compound & system & functional & remark & result \\
\hline
aqueous equilibrium [Zr(OH)4(H2O)2] + H2NSO3⁻ + H⁺ ⇌ [Zr(H2NSO3)(OH)3(H2O)3] & ligand, in any protonation state: sulfamate & DLPNO-CCSD(T)/CBS//B3LYP-D4 plus ωB97M-V/SMD solvation with no outer waters and a literature proton hydration energy & not checked against measurements, and ωB97M-V/SMD's mean absolute error on binding constants is 8.1 log units & decimal logarithm of the equilibrium constant K at 25 °C 2.6 \\
low-density amorphous structure of InGaZnO4 at 4.75 grams per cubic centimetre & O atom (bonded to 1 In, 1 Ga and 1 Zn; 2.49 Å from the defect) at interstitial H (charge -1; as H on metal; nearest metals Ga at 1.7 Å, In at 2.0 Å, In at 2.4 Å, In at 3.2 Å and Ga at 3.4 Å) & r2SCAN & not checked against measurements; a learned potential made the glass; usually not the lowest form at this charge; without the cell's charged background, about 0.2 eV higher per unit of positive charge; with the core hole its sign may differ & initial-state chemical shift of the O 1s binding energy from its mean in the defect-free film -0.35 eV; initial-state O 1s core-level binding energy shift relative to the same atom in the defect-free structure -0.56 eV \\
amorphous SiN:H containing 20 at.% hydrogen (modeled as Si44N62H26) & reaction Si-H + HBr → Si-Br + H2 of one molecule with one Si-H bond, one typical 1.47 Å Si–H bond, bonded neighbours: 1 H and 3 N for the target Si, 1 Si for the outgoing H & r²SCAN+rVV10 & the glass is a bond-switching model & ZPE correction to the energy of the unreacted molecule next to the bond (relative to the free gas and bare glass) 0.06 eV; ZPE correction to the reaction energy (relative to the free gas and the empty glass, by-product removed to the gas phase) -0.11 eV \\
amorphous MgSiO3 & reaction Si-O + HF → Si-F + H-O of one molecule with one Si-O bond, at one 1.7 Å bond picked as typical, with the attacked Si bonded to 4 O, and the leaving O to 2 Si and 1 Mg at angles of 110° and 111° to the bond & r²SCAN+rVV10 & this method missed its lab check on reaction energies; a learned potential made the glass; other bonds change too; the search is unsure in glasses with a metal; the search may have missed a lower form & ΔE_r with respect to the isolated gas molecule and the empty glass host (exothermic if < 0) -0.99 eV \\
oxygen-vacancy–fluorine complex near the interface of an amorphous HfO2 film on amorphous In3GaZn2O8 & z = 0.1 Å into amorphous HfO2, with z = 0 at interface 1 & HSE06 & one site in one model; a lower structure may be missing; not checked against measurements & defect passivation energy, F2 molecule reference, mid-gap Fermi level of amorphous In3GaZn2O8 (negative = energy released) -2.51 eV; ΔE of the reaction defect + HF → passivated defect + 1/2 H2 at E_F = midgap of amorphous In3GaZn2O8 (ΔE < 0 exothermic) 0.39 eV \\
(2×1)-reconstructed Si(100) carrying one F on every dimer atom & etch step F2(g) → F (on a further Si and a further Si) + F (on a further Si), with the surface's Si-Si parted (the first reaction of F2 near the Si-Si back bond of (*Si)SiF3; once the site has reacted with 2 F2; Ge in place of one of the site's Si neighbours), 1.18 nm^2 surface supercell & r²SCAN+rVV10 & not checked against measurements; a ligand bridges two atoms, which the equation doesn't show & energy of the product relative to the separated reactants -5.90 eV \\
1L-SnSe in the SnS-type phase & at -2% biaxial strain, uniform polarization reversal at fixed lattice, at the transition state & r²SCAN+rVV10 & not checked against measurements & smallest Sn-Se separation for Sn atoms having 5 neighbors 2.68 Å; largest Sn-Se separation within the 5-atom coordination shell of Sn 3.09 Å \\
O-site F dopant in amorphous InGaZnO (In/Ga/Zn = 2/3/1) & O site whose first coordination shell was Ga, Ga, Zn and In at 1.88, 2.02, 2.12 and 2.22 Å, respectively & HSE06 (relaxed in HSE06) & a learned potential made the glass; not checked against measurements; one site in one model & energy of the oxygen vacancy filling reaction with half a molecule of F2 (defect charge 0 unfilled and +1 filled, Fermi level at the conduction band minimum, negative if favoured) -4.52 eV; energy of the oxygen vacancy filling reaction with half a molecule of F2 (defect charge +2 unfilled and +1 filled, Fermi level at the conduction band minimum, negative if favoured) -4.21 eV \\
the gas-phase dissociative electron attachment e⁻ + SbOBr → SbBr + O⁻ & - & ωB97M-V//ωB97X-D3(BJ) & not checked against measurements & minimum energy thermochemically required for the reaction at 0 K 2.81 eV \\
gas-phase reaction W(NEtMe)6 + H2O → W(NEtMe)5(OH) + HNEtMe & - & transition-state theory on PBE0-D3(BJ) & not checked against measurements; the barrier from the reactants' complex may be much higher & log10 of the effective first-order rate constant in s⁻¹ for 100 Pa of coreactant at 200 °C -19.8; log10 of the effective first-order rate constant in s⁻¹ for 100 Pa of coreactant at 300 °C -16.1; log10 of the effective first-order rate constant in s⁻¹ for 100 Pa of coreactant at 400 °C -13.5 \\
gas-phase ion-pair formation e⁻ + GaCl2(NHtBu) → GaCl(NHtBu)⁺ + Cl⁻ + e⁻ & - & r²SCAN-D4//ωB97X-D3(BJ) & not checked against measurements & minimum energy thermochemically required for the reaction at 0 K 7.68 eV \\
gaseous Cr(CO)6 & from the crystal with space group Pnma, 4 formula units per primitive cell & rev-vdW-DF2 & - & dipole moment μ 0.00 D; lowest harmonic wavenumber 55 cm⁻¹; average length of the Cr–C bonds 1.897 Å \\